{"formula": "hafnium vanadium oxide (HfVO4)", "sg": "Imma", "xc": "r2SCAN", "largest atomic moment [μB]": 0.67, "magnetisation [T]": 0.00}
{"formula": "MgAgAs-type TiPtGe", "xc": "PBE", "energy of formation [eV/atom]": -0.87}
{"formula": "changchengite (BiIrS)", "xc": "r²SCAN+rVV10", "density [g/cm³]": 12.31, "energy above competing phases [meV/atom]": -52, "cohesive energy [eV/atom]": 4.77, "experiment": "density = 12.41 g/cm³ (pyrite type, 298 K, ordered, X-ray density)"}
{"formula": "intermetallic RuIrCu2Zn4", "sg": "P4/mmm", "xc": "r2SCAN", "volume [Å³/atom]": 13.0}
{"formula": "intermetallic SmAg3In2", "sg": "R3m", "xc": "r2SCAN", "density [g/cm³]": 8.91, "energy above competing phases [meV/atom]": 138, "states at Fermi level [per eV per atom]": 0.67}
{"formula": "intermetallic Zr3Rh2PtSn3", "sg": "P-62m", "xc": "r2SCAN", "volume [Å³/atom]": 19.4}
{"formula": "lithium manganese oxide (Li4Mn3O8)", "sg": "F222", "xc": "r²SCAN+U", "largest atomic moment [μB]": 2.60, "magnetisation [T]": 0.81, "lead of parallel spins over the best other order [meV per magnetic atom]": 7}
{"formula": "Ca2Co11Ni6", "sg": "R-3m", "xc": "r2SCAN", "volume [Å³/atom]": 12.6}
{"formula": "TiSn2O4", "sg": "P21/c", "xc": "r2SCAN", "volume [Å³/atom]": 15.8}
{"formula": "sodium manganese chromium sulfide (Na3MnCrS5)", "sg": "C2/m", "xc": "PBE", "energy above competing phases [meV/atom]": 12}
{"formula": "Zr6BSe3", "sg": "P6322", "xc": "PBE", "energy of formation [eV/atom]": -0.90}
{"formula": "potassium niobium vanadium oxide (K4Nb4V2O17)", "sg": "P-3m1", "xc": "r²SCAN+rVV10", "net moment [μB/atom]": 0.00}